r2SCAN+rVV10 gives YInSe3 (space group R3m, #160) a bulk over shear modulus of 2.26, a longitudinal sound speed of 3.38 km/s, a transverse sound speed of 1.78 km/s, a mean sound speed of 1.99 km/s, a Debye temperature of 193 K and a minimum lattice thermal conductivity of 0.41 W/(m K).
r2SCAN+U gives CsCrF6 (space group R-3m) a hole mass (along c) of 7.0 m_e.
r2SCAN+U predicts that La-438 (space group I4/mmm, #139) has a mean Bader charge (La) of 2.08 e, a mean Bader charge (Ni) of 0.81 e and a mean Bader charge (O) of -1.35 e.
r2SCAN+U predicts that CaCoSi4O10 (space group Ccce) has an electron density of states mass of 1.4 m_e, an effective density of conduction states at 300 K of 4.2e+19 per cm³, a distance to the next conduction band of its spin of 0.00 eV, a distance to the conduction bottom of the other spin of 0.79 eV, a hole mass of 16 m_e and a hole density of states mass of 8.8 m_e.
r2SCAN+U gives YCrSbO6 (space group P-31c, #163) a site moments (Cr) of 1.74 μB.
DFT (r2SCAN) predicts that Y4Mg5Ag (space group C2/m, #12) has a nearest neighbours (Y–Ag) of 3.05 Å, a nearest neighbours (Mg–Mg) of 3.15 Å and a nearest neighbours (Y–Mg) of 3.15 Å.
DFT (r2SCAN) predicts that BaCuTeF (space group P4/nmm, #129) has an electrons per atom (filled shells, Te 5p) of 5.1, a band centre from the valence band top (filled shells, Te 5p) of -3.06 eV, an electrons per atom (filled shells, F 2p) of 5.7 and a band centre from the valence band top (filled shells, F 2p) of -5.91 eV.
r2SCAN shifted to the HSE06 gap gives MnPd2O6 (space group Pnnm) a refractive index at long wavelengths of 3.46, an electronic permittivity of 12.0, a refractive index at 589 nm of 3.96, a birefringence at long wavelengths of 0.122, a birefringence at 589 nm of 0.334 and an onset of direct absorption at 1 per μm of 1.61 eV.
DFT (r2SCAN) predicts that Ba2Sr2CaTi5O15 (space group Pm, #6) has a mean Bader basin volume (Ba) of 20.2 Å³, a mean Bader basin volume (Sr) of 15.6 Å³, a mean Bader basin volume (Ca) of 12.4 Å³, a mean Bader basin volume (Ti) of 6.8 Å³ and a mean Bader basin volume (O) of 12.6 Å³.
DFT (r2SCAN) predicts that LiMg2Ir (space group Fm-3m, #225) has a reflectance (450 nm) of 60 %, a reflectance (550 nm) of 64 %, a reflectance (633 nm) of 67 % and a reflectance (650 nm) of 66 %.
r2SCAN+rVV10 gives Rb3K2BaBr6 (space group C2/m, #12) an interband ε2 (3 eV) of 0.11 and an interband ε2 (5 eV) of 0.03.
DFT (r2SCAN) gives Zn2B2O5 (space group P-1) an electron effective mass of 0.44 electron masses.
DFT (r2SCAN) gives SrBiCuS3 (space group P2_1/m, #11) a nearest neighbours (Cu–S) of 2.37 Å, a nearest neighbours (Bi–S) of 2.79 Å and a nearest neighbours (Sr–S) of 3.04 Å.
DFT (r2SCAN) gives Lu3PtAl3Si2 (space group P-62m) a quadrupole coupling size (Al) of 5.60 MHz, a highest NQR line (Al) of 1.63 MHz, a field gradient Vzz (Si) of -2.99 ×10²¹ V/m² and a field gradient's asymmetry (Si) of 0.00.
DFT (r2SCAN) gives TaCuGa2 (space group P4/mmm, #123) a volume of 14.6 Å³ per atom.
DFT (r2SCAN) gives Pd5Ga3 (space group Pbam, #55) an elastic constant (C44) of 43.1 GPa, an elastic constant (C55) of 48.2 GPa and an elastic constant (C66) of 24.6 GPa.